We ran DFT-PBE on Mg10Al3Tl (Cm) and found that its volume is 22.0 Å³/atom.